Computed values

At the RPBE//rev-vdW-DF2 level, the reaction RuCl4* + Al* → RuCl3* + AlCl* on Ru(0001) (remark: further bonds break past the saddle) shows a reaction barrier referenced to the separately adsorbed reactants of 0.36 eV.